DFT results

GGA-PBEsol run on BaHfAs2O8 (P-3) finished: computed band gap = 3.9 eV
PET-MAD-S 1.6 (machine-learned potential) run on SrSi2 (strontium silicide) (P6_3mc) finished: bulk modulus = 57 GPa; vs experimental value: SrSi2 (SrSi2 type, P4332): bulk modulus = 50.3 GPa
HSE06 run on MgHg2ZnTe3S (Cm) finished: mean distance from S to its 4 nearest neighbours = 2.522 Å, mean distance from Te to its 4 nearest neighbours = 2.778 Å
SevenNet-0 (machine-learned potential) run on hexagonal close-packed Al, -1.6% uniaxial strain along [0001] finished: lowest optical phonon at the zone centre (negative if imaginary) = 126.2 cm⁻¹
LDA run on PtCu3 (Cmmm) finished: volume = 12 Å³/atom
MACE-MPA-0 (machine-learned potential) run on intermetallic MgRh5 (P-62m) finished: shear modulus (Hill average) = 83.83 GPa, Young's modulus (Hill average) = 219.6 GPa, elastic constant C11 = 324.6 GPa, elastic constant C12 = 138.6 GPa, elastic constant C13 = 115.2 GPa, elastic constant C33 = 344.7 GPa
MACE-MPA-0 (machine-learned potential) run on ordered Rb0.5Cs0.5O3 (Cmmm) (remark: doubtful: it relaxed to a cell whose proportions differ from the given one's by over 8%; without LO-TO splitting) finished: highest zone-center phonon frequency = 1245 cm-1
PBEsol+DMFT run on intermetallic Fe5Ru (C2/m) finished: largest lasting moment of a d shell in the paramagnet = 2.094 μB, largest instantaneous moment of a d shell = 2.512 μB
PET-OMAD-S (machine-learned potential) run on SrCa2Ga (P4mm) finished: shear modulus (Hill average) = 12.59 GPa, Young's modulus (Hill average) = 31.56 GPa, elastic constant C11 = 38.16 GPa, elastic constant C12 = 12.83 GPa, elastic constant C13 = 16.69 GPa, elastic constant C33 = 25.27 GPa
HSE06 run on ZnHfO3 (zinc hafnium oxide) (R3c) finished: computed smallest direct gap = 5.387 eV
vdW-DF-C09 run on intermetallic Ti4Rh (R-3m) (remark: doubtful: it includes the strain energy of another functional's geometry) finished: formation energy = -0.4 eV/atom
GGA-PBEsol run on Mn4Al3Si (P4/mmm), +1.5% biaxial strain in the (001) plane finished: lowest optical phonon at the zone centre (negative if imaginary) = 126.0 cm⁻¹